With PBEsol+DMFT, we obtain for Zr2VCN (space group C2) a largest long-lived d-shell local moment in the paramagnetic state of 0.226 Bohr magnetons, a largest instantaneous d-shell magnetic moment of 1.811 Bohr magnetons and a quasi-particle mass in units of the bare band mass of 1.169.
Calculations on tetragonal Pd3FeAg2 (space group P4/mmm, No. 123) with HSE06 (remark: without LO-TO splitting) yield a highest-frequency Γ mode without LO–TO splitting of 234 cm^-1.